Computed values

Calculations on the (100) surface of FePd6Zn5 in C2/m (6.5 Å film) with r²SCAN+rVV10 yield a work function φ of 4.76 eV.
With r2SCAN, we obtain for the (10-10) surface of Cs5CuAs2 in R-3m (8.8 Å film) a work function φ of 1.44 eV.
Calculations on the (101̄0) facet of MoZrN₂ in P31m (15.1 Å film) with PBEsol yield a work function φ of 3.54 eV.
Calculations on the (010) surface of ScHfAu4 in C2/m (5.3 Å film) with r2SCAN yield a work function φ of 4.09 eV.
Calculations on the (110) facet of TaB₂ in I4₁/amd (11.2 Å film) with r2SCAN yield a work function φ of 4.17 eV. As measured, TaB2 (P6/mmm) has a work function of 4.09 eV (298 K).
Calculations on a 2D sheet of HfSbSe₄ in C2/m (2 layers) with rVV10 yield a work function φ of 5.89 eV.
With LDA, we obtain for the (100) facet of InIr₈ in I4/mmm (8.2 Å film) a work function φ of 4.86 eV.
With SOGGA, we obtain for a slab cut parallel to the (101̄0) plane of AlCu₅ (about 8 Å thick ({11-20} on the underlying hexagonal axes), with Ag for the outermost Cu) a work function φ of 4.22 eV.
With PBEsol, we obtain for the (11-20) surface of TiNbMo in P3m1 (4.5 Å film) a work function φ of 4.46 eV.
Calculations on the (110) surface of Nb2IrPd in P4/mmm (6.0 Å film) with HSE06 yield a work function φ of 4.21 eV.
With PBEsol, we obtain for the (001) facet of Zn₄Pd₂Ba₃ in C2/m (8.8 Å film) a work function φ of 2.76 eV.
With HSE12s, we obtain for the (110) facet of Al₄Fe₅W in P4/mmm (8.1 Å film) a work function φ of 4.63 eV.
With PBEsol, we obtain for the (110) facet of ordered In₀.₅Al₀.₅Bi in I4̄2d (7.0 Å film) (remark: doubtful) a work function φ of 4.46 eV.
With vdW-DF3-opt1, we obtain for the (010) facet of GaCa₂Si in Amm2 (8.8 Å film) a work function φ of 3.35 eV.
Calculations on a (100) film of YIr2P2 (about 8 Å thick (on the ordered crystal's own axes), with Co for the outermost Ir) with HSE06 yield a work function φ of 4.20 eV.
With HSEsol, we obtain for a slab cut parallel to the (111) plane of Ni₆Pd₂N (about 8 Å thick (on the ordered crystal's own axes), with Cu for the outermost Ni) (remark: doubtful: this k-mesh is coarse for a metal) a work function φ of 4.83 eV.